Computed values

According to AM05, Sr2MgSb2 (space group Cmc21, no. 36) (remark: without LO-TO splitting) has a highest-frequency Γ mode without LO–TO splitting of 256 1/cm.
According to PET-MAD-S 1.6 (machine-learned potential), BaCaS2 (space group R-3m, no. 166) (-0.8% biaxial strain parallel to (0001)) (remark: without LO-TO splitting) has a highest-frequency Γ mode without LO–TO splitting of 258 1/cm.